DFT results

α-AlF3(01-12) (CN = 5 site), top Al atom (originally bonded to 5 F) carrying 3 tfac (the surface has 3 F fewer; tfac = trifluoroacetylacetonate), 1.92 nm² supercell by r²SCAN+rVV10 (remark: a state may be metastable; crowded by its periodic images) -> Bader charge of the Al atom 2.62 e, total Bader charge of the ligands -2.54 e, outward displacement of the Al atom 2.68 Å, length of the Al atom's shortest bond to the surface 1.78 Å, number of the Al atom's remaining bonds to the surface 1
clean GaAs(110) (ε∥ = −3.0%), neutral Al atom on Ga's site, 1.27 nm² supercell by r²SCAN+rVV10 -> Bader charge of the Al atom (in the top atomic layer) 1.97 e, Bader charge of the Al atom (in the second atomic layer) 2.09 e, Bader charge of the Al atom (in the third atomic layer) 2.12 e, Bader charge of the Al atom (in the fourth atomic layer) 2.13 e, Bader charge of the Al atom (in the sixth atomic layer) 2.13 e